Crystal & Symmetry & Theory & Formation energy per atom [eV atom⁻¹] \\
\hline
Cl4 In1 Mg1 Tl1 & Cm & PET-OMat-S (machine-learned potential) & -1.47 \\